Calculated properties

r2SCAN+rVV10 gives K4CuAgAs2 (C2/m, no. 12) an energy of formation of -0.47 eV/atom.
r2SCAN meta-GGA predicts that Ba2Nb2TeO10 (Pbca, no. 61) has an energy of formation of -2.69 eV/atom.
r2SCAN+U+rVV10 predicts that KNaMnCl4 (P21/m) has an energy of formation of -1.89 eV/atom.
r2SCAN meta-GGA predicts that CuAlHfS4 (Imma, no. 74) has an energy of formation of -1.29 eV/atom.
r2SCAN+rVV10 predicts that C12H10CrO3S (P21) has an energy of formation of -0.22 eV/atom.
r2SCAN meta-GGA predicts that Rb4CePa3O12 (Im-3m, no. 229) has an energy of formation of -3.15 eV/atom.
r2SCAN+U gives CsCr2SnO8 (C2/m, no. 12) an energy of formation of -1.84 eV/atom.
r2SCAN meta-GGA gives CdHCl (P21/c) an energy of formation of -0.65 eV/atom.